First-principles data

* freestanding HfO2 membrane with (101) faces and 6 cation layers, derived from the tetragonal P42/nmc polymorph, indexed on a 3.6 × 3.6 × 5.2 Å cell, with 2 H2O taken up on each face, doped with 1 Si for Hf per 45 Å² cell, dopants in the outermost cation layer at the face with the lower vacuum level before doping: r2SCAN on r2SCAN+rVV10 geometries (remark: not checked against measurements; includes the doped film's leaving its phase) energy of solution of silicon from α-cristobalite, releasing monoclinic HfO2 0.096 eV per Si
* vacuum-separated ZrO2 (010) slab containing 6 cation planes and constructed from the non-centrosymmetric orthorhombic structure (space group Pca2_1), polar c axis, 2×1 lateral cell of 54 Å², no passivation, 1 substitutional Si on Zr in the central layers: r2SCAN+rVV10 (remark: not checked against measurements) energy of solution of silicon from α-cristobalite, releasing monoclinic ZrO2 0.689 eV per Si, absolute change on doping in the vacuum-level difference between the two faces 0.09 eV